Computed values

[DFT (r2SCAN)] orthorhombic AuMg2Sc in Cmcm: V_zz at the Au nucleus = 14.0 ×10²¹ V/m², asymmetry parameter of the electric field gradient at Au = 0.09, magnitude of e²qQ/h at the Au site = 185 MHz, highest zero-field quadrupole resonance frequency of the Au nuclei = 92.7 MHz
[DFT (r2SCAN)] La2IrCu3Sn4 in P-4m2: V_zz at the Ir nucleus = -10.9 ×10²¹ V/m², asymmetry parameter of the electric field gradient at Ir = 0.00
[DFT (r2SCAN)] orthorhombic Al5Au2Y in Immm: V_zz at the Au nucleus = -4.52 ×10²¹ V/m², asymmetry parameter of the electric field gradient at Au = 0.50, magnitude of e²qQ/h at the Au site = 59.8 MHz, highest zero-field quadrupole resonance frequency of the Au nuclei = 31.2 MHz
[DFT (r2SCAN)] orthorhombic In4AuPtBa2 in Amm2: V_zz at the Pt nucleus = 12.8 ×10²¹ V/m², asymmetry parameter of the electric field gradient at Pt = 0.55, V_zz at the Au nucleus = 12.1 ×10²¹ V/m², asymmetry parameter of the electric field gradient at Au = 0.27, magnitude of e²qQ/h at the Au site = 160 MHz, highest zero-field quadrupole resonance frequency of the Au nuclei = 81.0 MHz
[DFT (r2SCAN)] Ba3CaPt in P41: V_zz at the Pt nucleus = -8.61 ×10²¹ V/m², asymmetry parameter of the electric field gradient at Pt = 0.81
[DFT (r2SCAN)] TiPd6Au in P4/mmm: V_zz at the Au nucleus = 2.91 ×10²¹ V/m², asymmetry parameter of the electric field gradient at Au = 0.00
[DFT (r2SCAN)] Sr3Pd2Au2Sn4 in Immm: V_zz at the Au nucleus = 32.4 ×10²¹ V/m², asymmetry parameter of the electric field gradient at Au = 0.37
[DFT (r2SCAN)] monoclinic IrTiCa2O6 in P21/c: V_zz at the Ir nucleus = -3.87 ×10²¹ V/m², asymmetry parameter of the electric field gradient at Ir = 0.68, magnitude of e²qQ/h at the Ir site = 76.3 MHz, highest zero-field quadrupole resonance frequency of the Ir nuclei = 41.0 MHz
[DFT (r2SCAN)] TaPtCu in Imm2: V_zz at the Ta nucleus = 1.63 ×10²¹ V/m², asymmetry parameter of the electric field gradient at Ta = 0.67, V_zz at the Pt nucleus = 1.22 ×10²¹ V/m², asymmetry parameter of the electric field gradient at Pt = 0.65
[DFT (r2SCAN)] tetragonal ZnPt2MgLi4 in P-4m2: V_zz at the Pt nucleus = 5.68 ×10²¹ V/m², asymmetry parameter of the electric field gradient at Pt = 0.53
[DFT (r2SCAN)] tetragonal Al4PtNi15 in P4/mmm: V_zz at the Pt nucleus = 1.90 ×10²¹ V/m², asymmetry parameter of the electric field gradient at Pt = 0.00
[DFT (r2SCAN)] orthorhombic Al4AuLa in Cmcm: V_zz at the Au nucleus = 2.90 ×10²¹ V/m², asymmetry parameter of the electric field gradient at Au = 0.27
[DFT (r2SCAN)] tetragonal Zn2PtPd6 in P42/mnm: V_zz at the Pt nucleus = -4.95 ×10²¹ V/m², asymmetry parameter of the electric field gradient at Pt = 0.76
[DFT (r2SCAN)] BaAu4In4 in P42/nmc: V_zz at the Au nucleus = -11.9 ×10²¹ V/m², asymmetry parameter of the electric field gradient at Au = 0.25
[r2SCAN+rVV10] orthorhombic HgAcCsTe3 in Cmcm: V_zz at the Hg nucleus = -17.0 ×10²¹ V/m², asymmetry parameter of the electric field gradient at Hg = 0.34
[r2SCAN+rVV10] orthorhombic OsRbCl2F6 in Pmmn: V_zz at the Os nucleus = -1.52 ×10²¹ V/m², asymmetry parameter of the electric field gradient at Os = 0.94
[r2SCAN+rVV10] monoclinic ordered Hg0.5Cd0.5Cl2 in C2/m: V_zz at the Hg nucleus = 4.39 ×10²¹ V/m², asymmetry parameter of the electric field gradient at Hg = 0.16, magnitude of e²qQ/h at the Hg site = 41.0 MHz, highest zero-field quadrupole resonance frequency of the Hg nuclei = 20.6 MHz
[DFT (r2SCAN)] triclinic AgPtY in P-1: V_zz at the Pt nucleus = 27.5 ×10²¹ V/m², asymmetry parameter of the electric field gradient at Pt = 0.68
[DFT (r2SCAN)] hexagonal Zn6Au3Ba2 in P-62m: V_zz at the Au nucleus = 21.0 ×10²¹ V/m², asymmetry parameter of the electric field gradient at Au = 0.84
[DFT (r2SCAN)] monoclinic Au3Rh2Ba8 in C2/m: V_zz at the Rh nucleus = 2.73 ×10²¹ V/m², asymmetry parameter of the electric field gradient at Rh = 0.89
[DFT (r2SCAN)] orthorhombic AuPtSr3 in Cmmm: V_zz at the Pt nucleus = 8.14 ×10²¹ V/m², asymmetry parameter of the electric field gradient at Pt = 0.79
[DFT (r2SCAN)] tetragonal AuAgTi in P4/nmm: V_zz at the Au nucleus = -20.0 ×10²¹ V/m², asymmetry parameter of the electric field gradient at Au = 0.00, magnitude of e²qQ/h at the Au site = 264 MHz, highest zero-field quadrupole resonance frequency of the Au nuclei = 132 MHz
[DFT (r2SCAN)] tetragonal AuPtPdZr in I-4m2: V_zz at the Au nucleus = -19.4 ×10²¹ V/m², asymmetry parameter of the electric field gradient at Au = 0.00, magnitude of e²qQ/h at the Au site = 256 MHz, highest zero-field quadrupole resonance frequency of the Au nuclei = 128 MHz
[r2SCAN+rVV10] Ba8IrF2 in C2/m: V_zz at the Ir nucleus = 5.99 ×10²¹ V/m², asymmetry parameter of the electric field gradient at Ir = 0.07, magnitude of e²qQ/h at the Ir site = 118 MHz, highest zero-field quadrupole resonance frequency of the Ir nuclei = 59.1 MHz
[DFT (r2SCAN)] PtIn3Ga in C2/m: V_zz at the Pt nucleus = 6.30 ×10²¹ V/m², asymmetry parameter of the electric field gradient at Pt = 0.20
[DFT (r2SCAN)] Sc2NiPt in P4/mmm: V_zz at the Pt nucleus = 6.36 ×10²¹ V/m², asymmetry parameter of the electric field gradient at Pt = 0.00
[r2SCAN+rVV10] K2AuInI6 in R3: V_zz at the Au nucleus = 42.8 ×10²¹ V/m², asymmetry parameter of the electric field gradient at Au = 0.00, magnitude of e²qQ/h at the Au site = 566 MHz, highest zero-field quadrupole resonance frequency of the Au nuclei = 283 MHz
[DFT (r2SCAN)] tetragonal Au2MnMg in P4/mmm: V_zz at the Au nucleus = -9.27 ×10²¹ V/m², asymmetry parameter of the electric field gradient at Au = 0.52, magnitude of e²qQ/h at the Au site = 123 MHz, highest zero-field quadrupole resonance frequency of the Au nuclei = 64.0 MHz
[DFT (r2SCAN)] tetragonal HgPbK2F6 in P4mm: V_zz at the Hg nucleus = 5.89 ×10²¹ V/m², asymmetry parameter of the electric field gradient at Hg = 0.00, magnitude of e²qQ/h at the Hg site = 55.1 MHz, highest zero-field quadrupole resonance frequency of the Hg nuclei = 27.6 MHz
[r2SCAN+rVV10] monoclinic PtNi2Te6 in C2/m: V_zz at the Pt nucleus = 7.50 ×10²¹ V/m², asymmetry parameter of the electric field gradient at Pt = 0.43
[r2SCAN+rVV10] orthorhombic AuCsTe in Pmma: V_zz at the Au nucleus = -44.7 ×10²¹ V/m², asymmetry parameter of the electric field gradient at Au = 0.31
[r2SCAN+rVV10] tetragonal Bi3AuPd4Ba2 in P-4m2: V_zz at the Au nucleus = 14.6 ×10²¹ V/m², asymmetry parameter of the electric field gradient at Au = 0.00